Calculated properties

r2SCAN run on La4RuPd (C2/c, #15), Mössbauer hyperfine parameters of 99Ru finished: Ru Mössbauer shift δ (w.r.t. Ru metal) = 0.12 mm/s, Ru quadrupole coupling constant = 0.87 mm/s, main component V_zz of the EFG tensor at Ru = 11.2 ×10²¹ V/m², Ru quadrupolar asymmetry parameter η_Q = 0.35
r2SCAN run on MnRuZn2 (I4/mmm, #139), Mössbauer hyperfine parameters of 99Ru finished: Ru Mössbauer shift δ (w.r.t. Ru metal) = -0.39 mm/s, Ru quadrupole coupling constant = -0.32 mm/s, main component V_zz of the EFG tensor at Ru = -4.10 ×10²¹ V/m², Ru quadrupolar asymmetry parameter η_Q = 0.00
r2SCAN run on Ti3RuCu2 (P4/mmm, #123), Mössbauer hyperfine parameters of 99Ru finished: Ru Mössbauer shift δ (w.r.t. Ru metal) = 0.08 mm/s, Ru quadrupole coupling constant = -0.04 mm/s, main component V_zz of the EFG tensor at Ru = -0.58 ×10²¹ V/m², Ru quadrupolar asymmetry parameter η_Q = 0.00
r2SCAN run on V3Cr2Ru (P4/mmm), 99Ru Mössbauer spectrum finished: Ru Mössbauer shift δ (w.r.t. Ru metal) = 0.14 mm/s, Ru quadrupole coupling constant = -0.16 mm/s, main component V_zz of the EFG tensor at Ru = -2.10 ×10²¹ V/m², Ru quadrupolar asymmetry parameter η_Q = 0.00
r2SCAN run on Cs2CaRuH6 (P-3m1, #164), Mössbauer hyperfine parameters of 99Ru finished: Ru Mössbauer shift δ (w.r.t. Ru metal) = -0.31 mm/s, Ru quadrupole coupling constant = 0.26 mm/s, main component V_zz of the EFG tensor at Ru = 3.40 ×10²¹ V/m², Ru quadrupolar asymmetry parameter η_Q = 0.00
r2SCAN run on CoCrRuO6 (P42nm, #102), Mössbauer hyperfine parameters of 99Ru finished: Ru Mössbauer shift δ (w.r.t. Ru metal) = 0.02 mm/s, Ru quadrupole coupling constant = -1.24 mm/s, main component V_zz of the EFG tensor at Ru = -16.1 ×10²¹ V/m², Ru quadrupolar asymmetry parameter η_Q = 0.97
r2SCAN+rVV10 run on CsCdRuBr6 (C2, #5), Mössbauer hyperfine parameters of 99Ru finished: Ru Mössbauer shift δ (w.r.t. Ru metal) = -0.69 mm/s, Ru quadrupole coupling constant = 1.28 mm/s, main component V_zz of the EFG tensor at Ru = 16.6 ×10²¹ V/m², Ru quadrupolar asymmetry parameter η_Q = 0.38
r2SCAN run on MnRuPtZn (F-43m, #216), Mössbauer hyperfine parameters of 99Ru finished: Ru Mössbauer shift δ (w.r.t. Ru metal) = -0.51 mm/s, Ru quadrupole coupling constant = -0.04 mm/s, main component V_zz of the EFG tensor at Ru = -0.52 ×10²¹ V/m², Ru quadrupolar asymmetry parameter η_Q = 0.00
r2SCAN run on La3RuAg2 (P2/m, #10), Mössbauer hyperfine parameters of 99Ru finished: Ru Mössbauer shift δ (w.r.t. Ru metal) = 0.08 mm/s, Ru quadrupole coupling constant = -0.23 mm/s, main component V_zz of the EFG tensor at Ru = -2.96 ×10²¹ V/m², Ru quadrupolar asymmetry parameter η_Q = 0.44
r2SCAN run on MgZrRuSn (F-43m, #216), Mössbauer hyperfine parameters of 99Ru finished: Ru Mössbauer shift δ (w.r.t. Ru metal) = -0.41 mm/s, Ru quadrupole coupling constant = 0.00 mm/s
r2SCAN run on ScZrCoRu (F-43m, #216), Mössbauer hyperfine parameters of 99Ru finished: Ru Mössbauer shift δ (w.r.t. Ru metal) = 0.14 mm/s, Ru quadrupole coupling constant = -0.10 mm/s, main component V_zz of the EFG tensor at Ru = -1.24 ×10²¹ V/m², Ru quadrupolar asymmetry parameter η_Q = 0.00
r2SCAN run on Mn2CoRu (Imm2, #44), Mössbauer hyperfine parameters of 99Ru finished: Ru Mössbauer shift δ (w.r.t. Ru metal) = -0.05 mm/s, Ru quadrupole coupling constant = -0.18 mm/s, main component V_zz of the EFG tensor at Ru = -2.30 ×10²¹ V/m², Ru quadrupolar asymmetry parameter η_Q = 0.58
r2SCAN run on Zr3RuGa3 (C2/m, #12), Mössbauer hyperfine parameters of 99Ru finished: Ru Mössbauer shift δ (w.r.t. Ru metal) = -0.21 mm/s, Ru quadrupole coupling constant = -0.30 mm/s, main component V_zz of the EFG tensor at Ru = -3.82 ×10²¹ V/m², Ru quadrupolar asymmetry parameter η_Q = 0.57
r2SCAN run on TiRuPtGa (I-4m2), 99Ru Mössbauer spectrum finished: Ru Mössbauer shift δ (w.r.t. Ru metal) = -0.40 mm/s, Ru quadrupole coupling constant = 0.31 mm/s, main component V_zz of the EFG tensor at Ru = 4.05 ×10²¹ V/m², Ru quadrupolar asymmetry parameter η_Q = 0.00
r2SCAN run on La4RuIr (Cmmm, #65), Mössbauer hyperfine parameters of 99Ru finished: Ru Mössbauer shift δ (w.r.t. Ru metal) = 0.40 mm/s, Ru quadrupole coupling constant = -0.24 mm/s, main component V_zz of the EFG tensor at Ru = -3.14 ×10²¹ V/m², Ru quadrupolar asymmetry parameter η_Q = 0.70
r2SCAN run on CeNiRuGe2 (P4/nmm, #129), Mössbauer hyperfine parameters of 99Ru finished: Ru Mössbauer shift δ (w.r.t. Ru metal) = -0.37 mm/s, Ru quadrupole coupling constant = 0.64 mm/s, main component V_zz of the EFG tensor at Ru = 8.31 ×10²¹ V/m², Ru quadrupolar asymmetry parameter η_Q = 0.00
r2SCAN run on Ta6Nb3Ru (P21/m, #11), Mössbauer hyperfine parameters of 99Ru finished: Ru Mössbauer shift δ (w.r.t. Ru metal) = 0.00 mm/s, Ru quadrupole coupling constant = -0.27 mm/s, main component V_zz of the EFG tensor at Ru = -3.54 ×10²¹ V/m², Ru quadrupolar asymmetry parameter η_Q = 0.32
r2SCAN run on CaRuIr2Ga4 (R-3m, #166), Mössbauer hyperfine parameters of 99Ru finished: Ru Mössbauer shift δ (w.r.t. Ru metal) = -0.71 mm/s, Ru quadrupole coupling constant = -0.20 mm/s, main component V_zz of the EFG tensor at Ru = -2.55 ×10²¹ V/m², Ru quadrupolar asymmetry parameter η_Q = 0.00
r2SCAN run on Y3Ru3Ge2Si (P-62m), 99Ru Mössbauer spectrum finished: Ru Mössbauer shift δ (w.r.t. Ru metal) = -0.42 mm/s, Ru quadrupole coupling constant = 0.58 mm/s, main component V_zz of the EFG tensor at Ru = 7.54 ×10²¹ V/m², Ru quadrupolar asymmetry parameter η_Q = 0.08
r2SCAN run on RuAl5 (I4/mcm), 99Ru Mössbauer spectrum finished: Ru Mössbauer shift δ (w.r.t. Ru metal) = -0.22 mm/s, Ru quadrupole coupling constant = 0.26 mm/s, main component V_zz of the EFG tensor at Ru = 3.37 ×10²¹ V/m², Ru quadrupolar asymmetry parameter η_Q = 0.00
r2SCAN run on TcRu3 (P63/mmc, #194), Mössbauer hyperfine parameters of 99Ru finished: Ru Mössbauer shift δ (w.r.t. Ru metal) = 0.05 mm/s, Ru quadrupole coupling constant = -0.17 mm/s, main component V_zz of the EFG tensor at Ru = -2.24 ×10²¹ V/m², Ru quadrupolar asymmetry parameter η_Q = 0.13
r2SCAN run on TaRu2Rh (P4/mmm, #123), Mössbauer hyperfine parameters of 99Ru finished: Ru Mössbauer shift δ (w.r.t. Ru metal) = 0.00 mm/s, Ru quadrupole coupling constant = -0.10 mm/s, main component V_zz of the EFG tensor at Ru = -1.34 ×10²¹ V/m², Ru quadrupolar asymmetry parameter η_Q = 0.23
r2SCAN run on Li4NiRuO6 (C2, #5), Mössbauer hyperfine parameters of 99Ru finished: Ru Mössbauer shift δ (w.r.t. Ru metal) = 0.10 mm/s, Ru quadrupole coupling constant = 0.23 mm/s, main component V_zz of the EFG tensor at Ru = 2.94 ×10²¹ V/m², Ru quadrupolar asymmetry parameter η_Q = 0.56
r2SCAN run on Y4RuAl12 (Im-3m, #229), Mössbauer hyperfine parameters of 99Ru finished: Ru Mössbauer shift δ (w.r.t. Ru metal) = -0.34 mm/s, Ru quadrupole coupling constant = 0.00 mm/s
r2SCAN run on Mg3Ru2PtSn3 (P-62m, #189), Mössbauer hyperfine parameters of 99Ru finished: Ru Mössbauer shift δ (w.r.t. Ru metal) = -0.65 mm/s, Ru quadrupole coupling constant = 0.52 mm/s, main component V_zz of the EFG tensor at Ru = 6.70 ×10²¹ V/m², Ru quadrupolar asymmetry parameter η_Q = 0.00
r2SCAN run on Ru2CuZn9 (P4/mmm, #123), Mössbauer hyperfine parameters of 99Ru finished: Ru Mössbauer shift δ (w.r.t. Ru metal) = -0.68 mm/s, Ru quadrupole coupling constant = -0.31 mm/s, main component V_zz of the EFG tensor at Ru = -3.96 ×10²¹ V/m², Ru quadrupolar asymmetry parameter η_Q = 0.00
r2SCAN run on Nb6RuIr (Pm-3, #200), Mössbauer hyperfine parameters of 99Ru finished: Ru Mössbauer shift δ (w.r.t. Ru metal) = 0.15 mm/s, Ru quadrupole coupling constant = 0.00 mm/s
r2SCAN run on Y3RuZn2 (Cmmm), 99Ru Mössbauer spectrum finished: Ru Mössbauer shift δ (w.r.t. Ru metal) = -0.02 mm/s, Ru quadrupole coupling constant = -0.06 mm/s, main component V_zz of the EFG tensor at Ru = -0.76 ×10²¹ V/m², Ru quadrupolar asymmetry parameter η_Q = 0.03
r2SCAN run on FeRuIrGe (F-43m, #216), Mössbauer hyperfine parameters of 99Ru finished: Ru Mössbauer shift δ (w.r.t. Ru metal) = -0.61 mm/s, Ru quadrupole coupling constant = 0.00 mm/s
r2SCAN run on Nb2MnRu (P4/mmm), 99Ru Mössbauer spectrum finished: Ru Mössbauer shift δ (w.r.t. Ru metal) = 0.04 mm/s, Ru quadrupole coupling constant = 0.03 mm/s, main component V_zz of the EFG tensor at Ru = 0.34 ×10²¹ V/m², Ru quadrupolar asymmetry parameter η_Q = 0.00
r2SCAN run on RuIr2 (Immm, #71), Mössbauer hyperfine parameters of 99Ru finished: Ru Mössbauer shift δ (w.r.t. Ru metal) = -0.15 mm/s, Ru quadrupole coupling constant = -0.03 mm/s, main component V_zz of the EFG tensor at Ru = -0.42 ×10²¹ V/m², Ru quadrupolar asymmetry parameter η_Q = 0.14
r2SCAN run on CrNiRu (P21/m, #11), Mössbauer hyperfine parameters of 99Ru finished: Ru Mössbauer shift δ (w.r.t. Ru metal) = 0.06 mm/s, Ru quadrupole coupling constant = 0.15 mm/s, main component V_zz of the EFG tensor at Ru = 1.87 ×10²¹ V/m², Ru quadrupolar asymmetry parameter η_Q = 0.19